Simulation summary

1. amorphous In-Ga mixed oxide with a molar In-to-Ga ratio of 1:2, O atom (bonded to 1 In and 2 Ga; 3.92 Å from the defect) at interstitial H (charge +1; as a hydroxyl; nearest metals Ga at 2.4 Å, In at 2.8 Å, Ga at 2.8 Å, In at 3.0 Å and Ga at 3.1 Å): r2SCAN meta-GGA (remark: such values missed their lab check; a learned potential made the glass) ¹⁷O QCC (C_Q) 4.68 MHz, ηQ 0.21
2. diamond cubic silicon, Se at a substitutional site paired with In at a substitutional site (SeSi–InSi), charge 0, spin 1/2, about C3v symmetry, nucleus: Se with 3 Si at 2.48 Å and 1 In at 2.74 Å, part of the defect, 2.48 Å from the atom with the most spin: r2SCAN on HSE06 geometries (remark: probably depends on the cell's size; the isotropic part lacks core polarization; in a test radical the isotropic part was over 25% off the all-electron value) A_iso(⁷⁷Se) 1249 MHz, anisotropic ⁷⁷Se hyperfine coupling constant b (A∥ = a + 2b) 16.8 MHz
3. zinc-blende indium(III) phosphide, In-site Na (NaIn), charge -1, spin 1/2, about C3v symmetry, nucleus: In with 4 P at 2.50 to 2.58 Å, 5.17 Å from the atom with the most spin, mean of 6 alike: PBEsol on HSE06 geometries (remark: the isotropic part lacks core polarization) isotropic part of the ¹¹⁵In hyperfine interaction -7.85 MHz, ¹¹⁵In dipolar hyperfine coupling T (A∥ = A_iso + 2T) -0.25 MHz
4. diamond (carbon), H in an interstitial position paired with S at a substitutional site (H_i–S_C), charge 0, spin 1/2, about Cs symmetry, nucleus: C with 3 C at 1.51 to 1.54 Å and 1 S at 1.78 Å, 1.78 Å from the atom with the most spin: PBEsol on HSE06 geometries carbon-13 contact hyperfine coupling 134 MHz, b(¹³C) (where A∥ = a + 2b) 8.00 MHz, Voronoi spin population of the atom 0.075 electrons
5. otherwise clean GaN(10-10) surface, reaction NH3(g) + CH3* → NH2* + CH4(g) (exchange with a surface group; the molecule's H atom bonds to the surface group's C atom, and the rest of the molecule stays on the surface) at a surface B atom next to N, next to an H-covered N atom, in-plane cell area 1.32 nm²: rev-vdW-DF2//r2SCAN+rVV10 (remark: not checked against measurements) adsorption energy prior to reaction, negative for binding -1.51 eV, reaction energy with both reactants and products at infinite separation -0.63 eV, reaction energy ΔE, separated reactants → adsorbed products (before desorption) -0.85 eV, product desorption energy 0.22 eV
6. oxidation of the Si-H bond of Si(SiH3)(OH)2-H by H2O2 in NH3-containing aqueous solution, Si(SiH3)(OH)2-H modelling Si, stepwise oxidation mechanism, with 3 additional explicit waters, etchant as a preformed complex at 1 M: PBE0-D3(BJ)/SMD//B3LYP-D4 (remark: this method missed its lab check) largest free energy barrier at 25 °C measured from the reactants or any preceding minimum 57.4 kJ mol⁻¹, lg(k/s⁻¹) per bond from Eyring theory at 25 °C and c(preassociated etchant) = 1 mol/L 2.7
7. amorphous In-Ga mixed oxide with a molar In-to-Ga ratio of 1:5, Ga atom (bonded to 4 O; 3.96 Å from the defect) at an O vacancy (charge 0; the missing O was bonded to 3 Ga; nearest metals Ga at 1.5 Å, Ga at 2.0 Å, Ga at 2.1 Å, In at 3.5 Å and Ga at 3.7 Å): r2SCAN meta-GGA (remark: not checked against measurements; a learned potential made the glass; with the core hole its sign may differ) initial-state Ga 1s core-level binding energy shift relative to the Ga average in the defect-free film 0.24 eV, Ga 1s binding energy shift in the initial-state approximation, relative to the same atom without the defect -0.05 eV
8. CH3OH* → CH3O* + H* on Mo(110) precovered with 7.1 CO/nm², lateral cell area: 1.12 nm²: harmonic transition-state theory on r2SCAN+rVV10//rev-vdW-DF2 (remark: the same calculation in rev-vdW-DF2 missed its lab check on clean surfaces' barriers; the barrier may be too high, as the path starts above the reactants' lowest state; any barrier to entering the layer is left out) log10 of the reactive uptake coefficient at 300 °C, excluding site blocking by the layer 0.0
9. isolated H atom adsorbed on the bare (10-10) facet of wurtzite ZnO: transition-state theory on HSE06//r2SCAN+rVV10 with r2SCAN+rVV10's prefactor (remark: the same calculation in r2SCAN+rVV10 missed its lab check on barriers; the program warned about an electronic state) adatom hop rate per path along the easy diffusion direction at 25 °C 1.5e-06 s⁻¹, adatom hop rate per path along the easy diffusion direction at 100 °C 0.0094 s⁻¹, adatom hop rate per path along the easy diffusion direction at 250 °C 210 s⁻¹, adatom hop rate per path along the easy diffusion direction at 400 °C 53000 s⁻¹
10. gas-phase ligand-exchange reaction Hf(CH3O)4 + AlCl3 → Hf(CH3O)3Cl + Al(CH3O)Cl2: ωB97X-D3(BJ) Hf-Cl distance (new bond, first product) 2.38 angstrom, Mayer bond index for the Hf-Cl bond formed in the first product 0.97, charge on Hf in the first product from Hirshfeld population analysis 0.82 e, length of the newly formed Al–O bond in the second product 1.67 angstrom, Mayer bond order between the newly bonded Al and O atoms in the second product 1.25, q_Hirshfeld(Al) in product 2 0.60 e
11. WCl6(g) + 3/2 Si2H6(g) → W(s) + 3 SiCl2(g) + 9/2 H2(g): CCSD(T) with measured sublimation enthalpies reaction enthalpy ΔH at T = 298 K -0.48 eV
12. zinc-blende GaAs in F-43m, Ga on As's site, net spin 0 μB at charge 0 and 1 μB at charge -1: r2SCAN meta-GGA (remark: the spin is unsure; such energies were too low in their lab check) vertical transition energy for radiative electron capture, initial charge state 0 0.60 eV, vertical absorption energy for exciting an electron from the defect at charge -1 to the conduction band 0.79 eV, vertical emission energy for radiative hole capture at charge state -1 0.17 eV, vertical absorption energy for exciting a valence band electron to the defect at charge 0 0.36 eV